- Ca₈AuBi₅ (I4̄), neutral Bi vacancy (site 1 of 2), 28-atom cell: DFT (r2SCAN) calculated HOMO-LUMO energy gap ΔE_HL 0.000 eV
- ZrGeO₄ (C2/c), Ag replacing Zr, 1 in 4: revM11 calculated HOMO-LUMO energy gap ΔE_HL 5.778 eV, total spin magnetic moment of the cell 1 μ_B, highest spin moment of any atom 0.286 μ_B
- ordered MoS₁.₅Te₀.₅ (Pmc2₁), neutral S vacancy (site 3 of 3), 24-atom cell: rVV10 calculated HOMO-LUMO energy gap ΔE_HL 0.092 eV
- SnGeSi8 (P1), neutral Si interstitial, 30-atom cell: DFT (r2SCAN) calculated HOMO-LUMO energy gap ΔE_HL 0.000 eV
- MgO (Fm3̄m), Co replacing Mg, 1 in 27: PBE0 calculated HOMO-LUMO energy gap ΔE_HL 4.391 eV, total spin magnetic moment of the cell 3 μ_B, highest spin moment of any atom 2.686 μ_B
- Ba₂ScFeO₆ (Fm3̄m), neutral O interstitial, 40-atom cell: N12 (remark: not the ground state) calculated HOMO-LUMO energy gap ΔE_HL 0.059 eV
- Zr₂TiSe₆ (P3̄m1), vanadium replacing Zr, 1 in 8: HSE06+D3(BJ) (remark: doubtful: the k-mesh, or the interpolation on it, may be too coarse) calculated HOMO-LUMO energy gap ΔE_HL 0.098 eV
- CaAuAs (P6₃mc), neutral Au vacancy, 24-atom cell: hybrid DFT (HSE06) calculated HOMO-LUMO energy gap ΔE_HL 0.000 eV
- Ag2ZnSnS2Te2 (Fmm2), Al substituting for Sn, 1 in 4: r²SCAN-L calculated HOMO-LUMO energy gap ΔE_HL 0.000 eV
- Ag2TeS3 (Cc), Mn substituting for Ag (site 1 of 2), 1 in 12: DFT (PBEsol) (remark: doubtful: it relaxed to a cell whose proportions differ from the given one's by over 8%) calculated HOMO-LUMO energy gap ΔE_HL 0.000 eV
- rocksaline MgMoN₂, Au replacing Mo, 1 in 8: DFT (PBEsol) calculated HOMO-LUMO energy gap ΔE_HL 0.000 eV
- LiCa₂AgCl₆ (R3), neutral Ca vacancy (site 2 of 2), 30-atom cell: M08-HX calculated HOMO-LUMO energy gap ΔE_HL 3.302 eV, highest spin moment of any atom 0.444 μ_B
- InGa3Al2As6 (P1), Sn substituting for As (site 6 of 6), 1 in 12: rSCAN calculated HOMO-LUMO energy gap ΔE_HL 0.000 eV
- AuGaTe₂ (P1): rVV10 calculated HOMO-LUMO energy gap ΔE_HL 0.044 eV
- Ca2NiTe4O10Cl2 (P-1), neutral Te vacancy (3-fold site), 38-atom cell: hybrid DFT (HSE06) calculated HOMO-LUMO energy gap ΔE_HL 1.379 eV, total spin magnetic moment of the cell 4 μ_B, highest spin moment of any atom 0.890 μ_B
- RbSnBi (P6₃mc), Ca replacing Rb, 1 in 8: hybrid DFT (HSE06) calculated HOMO-LUMO energy gap ΔE_HL 0.000 eV